According to optB86b-vdW, a bilayer of MoSiGeN4 (N-Ge-N-Mo-N-Si-N from the bottom) on MoSiGeN4 (N-Si-N-Mo-N-Ge-N from the bottom) midway between AbBcBbA BaAcAaB and AbBcBbA CbBaBbC stacking (sites lettered from the bottom, anions in capitals) (remark: not checked against measurements) has a relative energy with respect to AbBcBbA BaAcAaB stacking of 28.05 meV per unit cell and a d_int (distance between the layers' facing atomic planes) of 2.967 Å.